Computed values

rev-vdW-DF2//r²SCAN+rVV10 run on amorphous Al2O3 with 7.2 OH per nm², reaction SiMe2(nBu)(NMe2) → SiMe2(nBu)* + NMe2* (SiMe2(nBu)(NMe2) = butyl(dimethylamino)dimethylsilane), 2.22 nm² cell (remark: not checked against measurements; one patch of a glass that a learned potential made; the slab has a lower form) finished: reaction energy (from the separated reactants to the adsorbed products) = 0.10 eV
scalar-relativistic r²SCAN run on an isolated pair of neutral S and Ar atoms, lowest electronic state found, the interaction energy over the bare nuclei's repulsion (remark: not checked against measurements) finished: screening function (1 Å apart) = 0.0198, screening function (1.1 Å apart) = 0.0138, screening function (1.2 Å apart) = 0.00951, screening function (1.3 Å apart) = 0.00652, screening function (1.4 Å apart) = 0.00447, screening function (1.5 Å apart) = 0.00308
scalar-relativistic LDA run on an isolated pair of neutral He and Se atoms, lowest electronic state found, classical scattering by the repulsive part of the potential, by centre-of-mass energy (remark: not checked against measurements) finished: momentum-transfer cross section (at 100 eV) = 1.35 Å², momentum-transfer cross section (at 300 eV) = 0.673 Å², momentum-transfer cross section (at 1000 eV) = 0.252 Å², momentum-transfer cross section (at 3000 eV) = 0.0912 Å²
r²SCAN run on an O vacancy near the interface of Al2O3 on GaN(0001), 0.8 Å into the amorphous Al2O3 from interface 1, the Ga face, (0001), of GaN against Al2O3, at a site bonded to 2 Al + 1 Ga (remark: one site in one model; shallow levels aren't counted; a lower structure may be missing) finished: stable charge with the Fermi level at the VBM of GaN = 2 e, stable charge with the Fermi level at the CBM of GaN = 0.00 e
optB86b-vdW run on a bilayer of α-In2Se3-type Ga2Se3 (fourfold side down) sliding from AbBcA BaAcB to AbBcA CbBaC stacking, sites lettered from the bottom, anions in capitals (remark: not checked against measurements) finished: lattice constant (fixed at the lone layer's) = 3.800 Å
rev-vdW-DF2 run on Co(CH₂CHCH₂) on Si-terminated CoSi₂(111) with 16.1 preadsorbed Si atoms per nm², A = 1.12 nm² (remark: this method missed its lab check on clean surfaces) finished: formation energy (against Co(s), CH4(g) and H2(g)) = 2.15 eV, change in adsorption energy from the clean surface (positive if weaker) = 0.49 eV
scalar-relativistic r²SCAN run on isolated system of one neutral tellurium atom and one neutral tantalum atom, lowest unrestricted SCF solution located finished: expectation value of S² (1.5 Å apart) = 3.77, expectation value of S² (1.6 Å apart) = 3.77, expectation value of S² (1.8 Å apart) = 1.42, expectation value of S² (2 Å apart) = 1.39, expectation value of S² (2.2 Å apart) = 1.42
PBEsol run on Pb_Al substitutional defect at the Σ5(210)[001] STGB in fcc Al, one Pb atom per 0.18 nm² of GB area, tension normal to the GB at 0 K, lateral lattice parameters fixed, 32-site bicrystal, minimum width 4.0 Å, GB spacing 15 Å (remark: not checked against measurements) finished: change in the ideal tensile strength from the clean boundary's = -41.3 %